| compound | space group | case | theory | result | experimental value |
|---|---|---|---|---|---|
| B2 AgLa | - | - | optB86b-vdW | energy of formation -0.26 eV per atom | - |
| KH₃Se₂O₆ | Pbcn, no. 60 | lattice parameters and atomic positions from r2SCAN+rVV10 | r2SCAN0 | computed least direct gap 7.13 eV | optical gap 4.9 eV (single crystal, 298 K, approximate value, optical absorption edge) |